Calculated properties

TaNb₅N₆ (space group Pmm2), (100)-plane biaxial strain: -1%; PBEsol; lattice parameter a 2.951 angstrom; b 8.482 angstrom; c 5.017 angstrom; theoretical density 9.647 g/cc; mean distance to the closest neighbouring atom 2.194 angstrom; distance from tantalum to the closest atom in its first coordination shell 2.187 angstrom